Computed values

rutile cell of 8 TiO₂ formula units in which cerium replaces 4 of the titanium atoms, disorder modeled by one unstressed quasirandom cell, P1 space group, ideal rutile frame with b ≥ a by r2SCAN+rVV10 (remark: this method missed its lab check; the rutile cell is partly reconstructed; the cell is polar, so this may be a frozen ferroelectric's response; undoped rutile TiO2 comes out much too soft) => soft-mode frequency ω_s in the a direction 134 1/cm, soft-mode frequency (E ∥ b) 186 1/cm, frequency of the soft mode polarized along c 237 1/cm, fractional soft-mode contribution to ε_ion along a 0.10, soft-mode dielectric strength normalised to the sum over all polar phonons (E ∥ b) 0.12, soft-mode fraction of the ionic dielectric tensor component ε_ion,cc 0.18
rutile TiO2 with 3 Hf for Ti in 8 formula units, one quasi-random cell, stress-free, space group Imm2, the ideal rutile cell's axes a ≤ b by DFT (PBEsol) (remark: the same calculation in r2SCAN+rVV10 missed its lab check; the cell is polar, so this may be a frozen ferroelectric's response; undoped rutile TiO2 comes out much too soft) => soft-mode frequency ω_s in the a direction 157 1/cm, soft-mode frequency (E ∥ b) 157 1/cm, frequency of the soft mode polarized along c 93 1/cm, fractional soft-mode contribution to ε_ion along a 0.60, soft-mode dielectric strength normalised to the sum over all polar phonons (E ∥ b) 0.60, soft-mode fraction of the ionic dielectric tensor component ε_ion,cc 0.19
rutile-type TiO₂, (100) film clamped to the lattice of RuO2, space group Pnn2, the ideal rutile cell's axes by DFT-LDA (remark: the same calculation in r2SCAN+rVV10 missed its lab check; the cell is polar, so this may be a frozen ferroelectric's response; r2SCAN+rVV10 missed a lab check of how strain shifts anatase's soft mode; undoped rutile TiO2 comes out much too soft) => soft-mode frequency ω_s in the a direction 161 1/cm, soft-mode frequency (E ∥ b) 170 1/cm, frequency of the soft mode polarized along c 206 1/cm, fractional soft-mode contribution to ε_ion along a 0.92, soft-mode dielectric strength normalised to the sum over all polar phonons (E ∥ b) 0.91, soft-mode fraction of the ionic dielectric tensor component ε_ion,cc 0.98
a (100) superlattice of anatase TiO2 and HfO2, 1 and 1 cation planes in turn, stress-free, space group P21/m, the ideal anatase cell's axes by DFT (PBEsol) (remark: the same calculation in r2SCAN+rVV10 missed its lab check) => soft-mode frequency ω_s in the a direction 149 1/cm, soft-mode frequency (E ∥ b) 45 1/cm, frequency of the soft mode polarized along c 293 1/cm, fractional soft-mode contribution to ε_ion along a 0.11, soft-mode dielectric strength normalised to the sum over all polar phonons (E ∥ b) 0.29, soft-mode fraction of the ionic dielectric tensor component ε_ion,cc 0.11
Be-substituted rocksalt MgO (4 Be_Mg per 16-f.u. cell), epitaxial (111) film, in-plane biaxial strain of +2%, single quasirandom supercell with P1 symmetry, a ≤ b ≤ c in pseudocubic notation by DFT-LDA (remark: the same calculation in r2SCAN+rVV10 missed its lab check; for one orientation of the dopants; r2SCAN+rVV10 missed a lab check of how strain shifts anatase's soft mode) => soft-mode frequency ω_s in the a direction 382 1/cm, soft-mode frequency (E ∥ b) 384 1/cm, frequency of the soft mode polarized along c 433 1/cm, fractional soft-mode contribution to ε_ion along a 0.13, soft-mode dielectric strength normalised to the sum over all polar phonons (E ∥ b) 0.08, soft-mode fraction of the ionic dielectric tensor component ε_ion,cc 0.11
perovskite polymorph of BaSnO₃, (110) film at -2% biaxial strain, space group Imma, pseudocubic axes a ≤ b by DFT-LDA (remark: the same calculation in r2SCAN+rVV10 missed its lab check; functionals give different space groups; r2SCAN+rVV10 missed a lab check of how strain shifts anatase's soft mode) => soft-mode frequency ω_s in the a direction 137 1/cm, soft-mode frequency (E ∥ b) 137 1/cm, frequency of the soft mode polarized along c 141 1/cm, fractional soft-mode contribution to ε_ion along a 0.12, soft-mode dielectric strength normalised to the sum over all polar phonons (E ∥ b) 0.12, soft-mode fraction of the ionic dielectric tensor component ε_ion,cc 0.27
rutile-type TiO₂, (101) film at 0% biaxial strain, space group P42/mnm, the ideal rutile cell's axes by r2SCAN+rVV10 (remark: this method missed its lab check; r2SCAN+rVV10 missed a lab check of how strain shifts anatase's soft mode; undoped rutile TiO2 comes out much too soft) => soft-mode frequency ω_s in the a direction 111 1/cm, soft-mode frequency (E ∥ b) 111 1/cm, frequency of the soft mode polarized along c 106 1/cm, fractional soft-mode contribution to ε_ion along a 0.99, soft-mode dielectric strength normalised to the sum over all polar phonons (E ∥ b) 0.99, soft-mode fraction of the ionic dielectric tensor component ε_ion,cc 1
perovskite SrTiO3, (001) film clamped to the lattice of SrVO3, space group I4cm, pseudocubic axes a ≤ b by DFT (PBEsol) (remark: the same calculation in r2SCAN+rVV10 missed its lab check; the cell is polar, so this may be a frozen ferroelectric's response; r2SCAN+rVV10 missed a lab check of how strain shifts anatase's soft mode; omits the quantum motion that keeps real SrTiO3 non-polar) => soft-mode frequency ω_s in the a direction 92 1/cm, soft-mode frequency (E ∥ b) 92 1/cm, frequency of the soft mode polarized along c 143 1/cm, fractional soft-mode contribution to ε_ion along a 0.12, soft-mode dielectric strength normalised to the sum over all polar phonons (E ∥ b) 0.12, soft-mode fraction of the ionic dielectric tensor component ε_ion,cc 0.34
perovskite polymorph of SrTiO₃, (001) film clamped to the lattice of SrRuO3, space group Cc, pseudocubic axes a ≤ b by r2SCAN+rVV10 (remark: this method missed its lab check; functionals disagree on how polar it is; the cell is polar, so this may be a frozen ferroelectric's response; its symmetry isn't settled; r2SCAN+rVV10 missed a lab check of how strain shifts anatase's soft mode; omits the quantum motion that keeps real SrTiO3 non-polar) => soft-mode frequency ω_s in the a direction 12 1/cm, soft-mode frequency (E ∥ b) 12 1/cm, frequency of the soft mode polarized along c 33 1/cm, fractional soft-mode contribution to ε_ion along a 0.72, soft-mode dielectric strength normalised to the sum over all polar phonons (E ∥ b) 0.71, soft-mode fraction of the ionic dielectric tensor component ε_ion,cc 0.30
perovskite polymorph of KTaO₃, (001)-oriented film under -1% biaxial strain, space group P4mm, pseudocubic setting with a ≤ b by r2SCAN+rVV10 (remark: this method missed its lab check; functionals disagree on how polar it is; the cell is polar, so this may be a frozen ferroelectric's response; r2SCAN+rVV10 missed a lab check of how strain shifts anatase's soft mode; the soft mode is very sensitive to the pseudopotentials) => soft-mode frequency ω_s in the a direction 143 1/cm, soft-mode frequency (E ∥ b) 143 1/cm, frequency of the soft mode polarized along c 104 1/cm, fractional soft-mode contribution to ε_ion along a 0.79, soft-mode dielectric strength normalised to the sum over all polar phonons (E ∥ b) 0.79, soft-mode fraction of the ionic dielectric tensor component ε_ion,cc 0.93
perovskite polymorph of LaLuO₃, (001)-oriented film under +3% biaxial strain, space group P21/m, pseudocubic setting with a ≤ b by r2SCAN+rVV10 (remark: this method missed its lab check; r2SCAN+rVV10 missed a lab check of how strain shifts anatase's soft mode) => soft-mode frequency ω_s in the a direction 72 1/cm, soft-mode frequency (E ∥ b) 73 1/cm, frequency of the soft mode polarized along c 123 1/cm, fractional soft-mode contribution to ε_ion along a 0.19, soft-mode dielectric strength normalised to the sum over all polar phonons (E ∥ b) 0.30, soft-mode fraction of the ionic dielectric tensor component ε_ion,cc 0.18
perovskite polymorph of GdScO₃, (001)-oriented film under -1% biaxial strain, space group P21/m, pseudocubic setting with a ≤ b by DFT (PBEsol) (remark: the same calculation in r2SCAN+rVV10 missed its lab check; r2SCAN+rVV10 missed a lab check of how strain shifts anatase's soft mode) => soft-mode frequency ω_s in the a direction 169 1/cm, soft-mode frequency (E ∥ b) 126 1/cm, frequency of the soft mode polarized along c 169 1/cm, fractional soft-mode contribution to ε_ion along a 0.25, soft-mode dielectric strength normalised to the sum over all polar phonons (E ∥ b) 0.58, soft-mode fraction of the ionic dielectric tensor component ε_ion,cc 0.30
perovskite superlattice with SrTiO₃ and BaZrO₃ layered parallel to the (110) plane, repeat unit of 2 then 2 cation layers, unstressed, symmetry P2, pseudocubic cell with b ≥ a by DFT-LDA (remark: the same calculation in r2SCAN+rVV10 missed its lab check; the cell is polar, so this may be a frozen ferroelectric's response; omits the quantum motion that keeps real SrTiO3 non-polar) => soft-mode frequency ω_s in the a direction 34 1/cm, soft-mode frequency (E ∥ b) 34 1/cm, frequency of the soft mode polarized along c 110 1/cm, fractional soft-mode contribution to ε_ion along a 0.26, soft-mode dielectric strength normalised to the sum over all polar phonons (E ∥ b) 0.33, soft-mode fraction of the ionic dielectric tensor component ε_ion,cc 0.12
Sr₂TiO₄ in the Ruddlesden-Popper structure with 2 substitutional Sn on the Ti sublattice per 4-formula-unit cell, lowest arrangement found, stress-free, space group Cmmm, the ideal Ruddlesden-Popper cell's axes a ≤ b by r2SCAN+rVV10 (remark: this method missed its lab check; its symmetry isn't settled) => soft-mode frequency ω_s in the a direction 111 1/cm, soft-mode frequency (E ∥ b) 111 1/cm, frequency of the soft mode polarized along c 198 1/cm, fractional soft-mode contribution to ε_ion along a 0.12, soft-mode dielectric strength normalised to the sum over all polar phonons (E ∥ b) 0.12, soft-mode fraction of the ionic dielectric tensor component ε_ion,cc 0.27
Ba-substituted perovskite SrTiO₃ (1 Ba on Sr sites per 4 formula units), (001) film clamped to the lattice of SrVO3, space group Cmm2, pseudocubic axes a ≤ b by DFT-LDA (remark: the same calculation in r2SCAN+rVV10 missed its lab check; for one orientation of the dopants; the cell is polar, so this may be a frozen ferroelectric's response; r2SCAN+rVV10 missed a lab check of how strain shifts anatase's soft mode; omits the quantum motion that keeps real SrTiO3 non-polar) => soft-mode frequency ω_s in the a direction 170 1/cm, soft-mode frequency (E ∥ b) 93 1/cm, frequency of the soft mode polarized along c 109 1/cm, fractional soft-mode contribution to ε_ion along a 0.11, soft-mode dielectric strength normalised to the sum over all polar phonons (E ∥ b) 0.19, soft-mode fraction of the ionic dielectric tensor component ε_ion,cc 0.22
Ba-substituted perovskite SrTiO₃ (4 Ba on Sr sites per 8 formula units), one quasi-random cell, (001) film clamped to the lattice of SrMoO3, space group Cc, pseudocubic axes a ≤ b by DFT (PBEsol) (remark: the same calculation in r2SCAN+rVV10 missed its lab check; for one orientation of the dopants; the cell is polar, so this may be a frozen ferroelectric's response; r2SCAN+rVV10 missed a lab check of how strain shifts anatase's soft mode; omits the quantum motion that keeps real SrTiO3 non-polar) => soft-mode frequency ω_s in the a direction 139 1/cm, soft-mode frequency (E ∥ b) 139 1/cm, frequency of the soft mode polarized along c 86 1/cm, fractional soft-mode contribution to ε_ion along a 0.27, soft-mode dielectric strength normalised to the sum over all polar phonons (E ∥ b) 0.27, soft-mode fraction of the ionic dielectric tensor component ε_ion,cc 0.51
rutile-type TiO₂, (110) film strained 25% of the way to the lattice of SnO2, space group Imma, the ideal rutile cell's axes a ≤ b by r2SCAN+rVV10 (remark: this method missed its lab check; functionals disagree on whether it's polar; its symmetry isn't settled; r2SCAN+rVV10 missed a lab check of how strain shifts anatase's soft mode; undoped rutile TiO2 comes out much too soft) => soft-mode frequency ω_s in the a direction 123 1/cm, soft-mode frequency (E ∥ b) 123 1/cm, frequency of the soft mode polarized along c 18 1/cm, fractional soft-mode contribution to ε_ion along a 0.44, soft-mode dielectric strength normalised to the sum over all polar phonons (E ∥ b) 0.44, soft-mode fraction of the ionic dielectric tensor component ε_ion,cc 0.83
perovskite polymorph of AgNbO₃, unstressed P21/c structure, pseudo-cubic axes ordered a ≤ b ≤ c by DFT-LDA (remark: the same calculation in r2SCAN+rVV10 missed its lab check) => soft-mode frequency ω_s in the a direction 91 1/cm, soft-mode frequency (E ∥ b) 91 1/cm, frequency of the soft mode polarized along c 158 1/cm, fractional soft-mode contribution to ε_ion along a 0.12, soft-mode dielectric strength normalised to the sum over all polar phonons (E ∥ b) 0.12, soft-mode fraction of the ionic dielectric tensor component ε_ion,cc 0.14
Ca-substituted perovskite SrTiO₃ (4 Ca on Sr sites per 8 formula units), one quasi-random cell, (001) film clamped to the lattice of SrVO3, space group Pm, pseudocubic axes a ≤ b by r2SCAN+rVV10 (remark: this method missed its lab check; the perovskite cell's tilts and polarity may come from its cation order; for one orientation of the dopants; the cell is polar, so this may be a frozen ferroelectric's response; r2SCAN+rVV10 missed a lab check of how strain shifts anatase's soft mode; omits the quantum motion that keeps real SrTiO3 non-polar) => soft-mode frequency ω_s in the a direction 100 1/cm, soft-mode frequency (E ∥ b) 42 1/cm, frequency of the soft mode polarized along c 113 1/cm, fractional soft-mode contribution to ε_ion along a 0.21, soft-mode dielectric strength normalised to the sum over all polar phonons (E ∥ b) 0.20, soft-mode fraction of the ionic dielectric tensor component ε_ion,cc 0.22
rutile TiO2 with 1 Dy for Ti and 1 interstitial H in 8 formula units, lowest arrangement found, stress-free, space group P1, the ideal rutile cell's axes a ≤ b by r2SCAN+rVV10 (remark: this method missed its lab check; the cell is polar, so this may be a frozen ferroelectric's response; undoped rutile TiO2 comes out much too soft) => soft-mode frequency ω_s in the a direction 181 1/cm, soft-mode frequency (E ∥ b) 181 1/cm, frequency of the soft mode polarized along c 108 1/cm, fractional soft-mode contribution to ε_ion along a 0.56, soft-mode dielectric strength normalised to the sum over all polar phonons (E ∥ b) 0.51, soft-mode fraction of the ionic dielectric tensor component ε_ion,cc 0.28
perovskite polymorph of PbTiO₃, (001)-oriented film under -1% biaxial strain, space group P4mm, pseudocubic setting with a ≤ b by DFT-LDA (remark: the same calculation in r2SCAN+rVV10 missed its lab check; functionals give different space groups; the cell is polar, so this may be a frozen ferroelectric's response; r2SCAN+rVV10 missed a lab check of how strain shifts anatase's soft mode) => soft-mode frequency ω_s in the a direction 63 1/cm, soft-mode frequency (E ∥ b) 63 1/cm, frequency of the soft mode polarized along c 136 1/cm, fractional soft-mode contribution to ε_ion along a 0.85, soft-mode dielectric strength normalised to the sum over all polar phonons (E ∥ b) 0.85, soft-mode fraction of the ionic dielectric tensor component ε_ion,cc 0.60
perovskite polymorph of SrSnO₃, biaxially strained (110) film, ε = +2%, Pnma structure, pseudocubic axes a_pc ≤ b_pc by DFT-LDA (remark: the same calculation in r2SCAN+rVV10 missed its lab check; r2SCAN+rVV10 missed a lab check of how strain shifts anatase's soft mode) => soft-mode frequency ω_s in the a direction 155 1/cm, soft-mode frequency (E ∥ b) 155 1/cm, frequency of the soft mode polarized along c 120 1/cm, fractional soft-mode contribution to ε_ion along a 0.13, soft-mode dielectric strength normalised to the sum over all polar phonons (E ∥ b) 0.13, soft-mode fraction of the ionic dielectric tensor component ε_ion,cc 0.11
anatase TiO2 with 2 V for Ti and 2 N for O in 8 formula units, lowest arrangement found, stress-free, space group P21, the ideal anatase cell's axes a ≤ b by DFT (PBEsol) (remark: the same calculation in r2SCAN+rVV10 missed its lab check; the cell is polar, so this may be a frozen ferroelectric's response) => soft-mode frequency ω_s in the a direction 236 1/cm, soft-mode frequency (E ∥ b) 236 1/cm, frequency of the soft mode polarized along c 277 1/cm, fractional soft-mode contribution to ε_ion along a 0.10, soft-mode dielectric strength normalised to the sum over all polar phonons (E ∥ b) 0.10, soft-mode fraction of the ionic dielectric tensor component ε_ion,cc 0.44
anatase TiO₂ supercell of 8 formula units with 1 Ca substituting for Ti and 2 F for O, most stable of the configurations tested, unstressed P-42m structure, axes as in ideal anatase with a ≤ b by DFT (PBEsol) (remark: the same calculation in r2SCAN+rVV10 missed its lab check) => soft-mode frequency ω_s in the a direction 183 1/cm, soft-mode frequency (E ∥ b) 183 1/cm, frequency of the soft mode polarized along c 252 1/cm, fractional soft-mode contribution to ε_ion along a 0.22, soft-mode dielectric strength normalised to the sum over all polar phonons (E ∥ b) 0.22, soft-mode fraction of the ionic dielectric tensor component ε_ion,cc 0.16
perovskite CaTiO3 with 1 Y for Ti and 1 interstitial H in 8 formula units, lowest arrangement found, stress-free, space group P1, pseudocubic axes a ≤ b ≤ c by r2SCAN+rVV10 (remark: this method missed its lab check; the cell is polar, so this may be a frozen ferroelectric's response) => soft-mode frequency ω_s in the a direction 78 1/cm, soft-mode frequency (E ∥ b) 78 1/cm, frequency of the soft mode polarized along c 201 1/cm, fractional soft-mode contribution to ε_ion along a 0.19, soft-mode dielectric strength normalised to the sum over all polar phonons (E ∥ b) 0.39, soft-mode fraction of the ionic dielectric tensor component ε_ion,cc 0.07
rutile TiO₂ with 2 Ti replaced by Al and 1 oxygen vacancy in a supercell of 8 formula units, lowest-energy configuration found, (100) film under +1% biaxial strain, space group P1, ideal rutile axes by DFT (PBEsol) (remark: the same calculation in r2SCAN+rVV10 missed its lab check; r2SCAN+rVV10 missed a lab check of how strain shifts anatase's soft mode; undoped rutile TiO2 comes out much too soft) => soft-mode frequency ω_s in the a direction 263 1/cm, soft-mode frequency (E ∥ b) 262 1/cm, frequency of the soft mode polarized along c 124 1/cm, fractional soft-mode contribution to ε_ion along a 0.22, soft-mode dielectric strength normalised to the sum over all polar phonons (E ∥ b) 0.15, soft-mode fraction of the ionic dielectric tensor component ε_ion,cc 0.64
anatase TiO2 with 3 Ga for Ti and 1 interstitial Ga in 16 formula units, lowest arrangement found, stress-free, space group P1, the ideal anatase cell's axes a ≤ b by r2SCAN+rVV10 (remark: this method missed its lab check; the cell is polar, so this may be a frozen ferroelectric's response) => soft-mode frequency ω_s in the a direction 258 1/cm, soft-mode frequency (E ∥ b) 238 1/cm, frequency of the soft mode polarized along c 313 1/cm, fractional soft-mode contribution to ε_ion along a 0.35, soft-mode dielectric strength normalised to the sum over all polar phonons (E ∥ b) 0.21, soft-mode fraction of the ionic dielectric tensor component ε_ion,cc 0.09
TiO₂ in the anatase structure with Ti-site substitution of 1 Si per 8 f.u., (101) film at +2% biaxial strain, space group Cm, the ideal anatase cell's axes by r2SCAN+rVV10 (remark: this method missed its lab check; r2SCAN+rVV10 missed a lab check of how strain shifts anatase's soft mode) => soft-mode frequency ω_s in the a direction 295 1/cm, soft-mode frequency (E ∥ b) 103 1/cm, frequency of the soft mode polarized along c 236 1/cm, fractional soft-mode contribution to ε_ion along a 0.31, soft-mode dielectric strength normalised to the sum over all polar phonons (E ∥ b) 0.12, soft-mode fraction of the ionic dielectric tensor component ε_ion,cc 0.11
rutile TiO2 with 2 La for Ti and 1 Mo for Ti in 8 formula units, lowest arrangement found, stress-free, space group P1, the ideal rutile cell's axes a ≤ b by DFT (PBEsol) (remark: the same calculation in r2SCAN+rVV10 missed its lab check; the rutile cell is partly reconstructed; the cell is polar, so this may be a frozen ferroelectric's response; undoped rutile TiO2 comes out much too soft) => soft-mode frequency ω_s in the a direction 73 1/cm, soft-mode frequency (E ∥ b) 74 1/cm, frequency of the soft mode polarized along c 267 1/cm, fractional soft-mode contribution to ε_ion along a 0.18, soft-mode dielectric strength normalised to the sum over all polar phonons (E ∥ b) 0.25, soft-mode fraction of the ionic dielectric tensor component ε_ion,cc 0.09
rutile cell of 8 TiO₂ formula units in which zirconium replaces 1 of the titanium atoms, coherent (110) epitaxy on SnO₂, film symmetry Cm, indexed on the ideal rutile cell with a ≤ b by DFT-LDA (remark: the same calculation in r2SCAN+rVV10 missed its lab check; functionals give different space groups; for one orientation of the dopants; the cell is polar, so this may be a frozen ferroelectric's response; r2SCAN+rVV10 missed a lab check of how strain shifts anatase's soft mode; undoped rutile TiO2 comes out much too soft) => soft-mode frequency ω_s in the a direction 42 1/cm, soft-mode frequency (E ∥ b) 42 1/cm, frequency of the soft mode polarized along c 77 1/cm, fractional soft-mode contribution to ε_ion along a 0.18, soft-mode dielectric strength normalised to the sum over all polar phonons (E ∥ b) 0.18, soft-mode fraction of the ionic dielectric tensor component ε_ion,cc 0.12
rutile cell of 8 TiO₂ formula units in which zirconium replaces 1 of the titanium atoms, (001) thin film, 0% in-plane biaxial strain, C2/m structure, parent rutile axes a ≤ b by r2SCAN+rVV10 (remark: this method missed its lab check; r2SCAN+rVV10 missed a lab check of how strain shifts anatase's soft mode; undoped rutile TiO2 comes out much too soft) => soft-mode frequency ω_s in the a direction 54 1/cm, soft-mode frequency (E ∥ b) 54 1/cm, frequency of the soft mode polarized along c 79 1/cm, fractional soft-mode contribution to ε_ion along a 0.26, soft-mode dielectric strength normalised to the sum over all polar phonons (E ∥ b) 0.26, soft-mode fraction of the ionic dielectric tensor component ε_ion,cc 0.58
Mg-substituted rutile TiO₂ with interstitial hydrogen (8-f.u. supercell, 1 Mg_Ti, 2 H_i), lowest-energy config. found, stress = 0, SG Cm, ideal rutile axes, a ≤ b by r2SCAN+rVV10 (remark: this method missed its lab check; undoped rutile TiO2 comes out much too soft) => soft-mode frequency ω_s in the a direction 229 1/cm, soft-mode frequency (E ∥ b) 243 1/cm, frequency of the soft mode polarized along c 112 1/cm, fractional soft-mode contribution to ε_ion along a 0.45, soft-mode dielectric strength normalised to the sum over all polar phonons (E ∥ b) 0.56, soft-mode fraction of the ionic dielectric tensor component ε_ion,cc 0.41